MoW2Se2S4 (P-6m2), interstitial hydrogen atom, in the growth that favours it most
functional: r2SCAN+rVV10 with HSE06 band edges
formation energy with Fermi level in mid gap: 1.46 eV